Task: estimate the HSE12 result for VFeF6 in R-3.
Answer: net magnetic moment μ 0.4 μB/atom

Q: What does HISS give for MnFe5 in F-43m (under 5 GPa pressure) (remark: doubtful: the run may have ended in a false, metastable or unconverged electronic or spin state)?
A: The net magnetic moment μ is 3.0 μB/atom.

Task: estimate the WC result for Mg2VO3 in Immm.
Answer: net magnetic moment μ 0.0 μB/atom

Q: What does HSE06 give for InGaAlVAs4 in Pm (uniaxial strain ε = +2.4% along [100])?
A: The net magnetic moment μ is 0.2 μB/atom.

Q: What does r2SCAN+rVV10 give for MnCu2SiS4 in Pmn21?
A: The net magnetic moment μ is 0.6 μB/atom.

Q: What does HSE06 give for HfMnAu4 in P4/mmm (at 8 GPa)?
A: The net magnetic moment μ is 0.7 μB/atom.

Q: What does HISS give for GdVO4 in P4/nbm (uniaxial strain ε = -1% along [110])?
A: The net magnetic moment μ is 1.2 μB/atom.

Q: What does r²SCAN give for CoAs2O6 in P-31m (remark: not the ground state)?
A: The net magnetic moment μ is 0.3 μB/atom.

Task: estimate the HSE06 result for Rb2NiBr5 in I4mm (in the unit cell of Cs2NiBr5).
Answer: net magnetic moment μ 0.1 μB/atom

Q: What does HSE06 give for VNiSb in F-43m (at 2.5 GPa)?
A: The net magnetic moment μ is 0.7 μB/atom.

Q: What does r²SCAN give for Ni2SiO4 spinel (under biaxial strain of +3% in the (111) plane)?
A: The net magnetic moment μ is 0.6 μB/atom.

Q: What does GGA-PBEsol give for Fe3RuPt4 in I4/mmm (remark: not the ground state)?
A: The net magnetic moment μ is 1.3 μB/atom.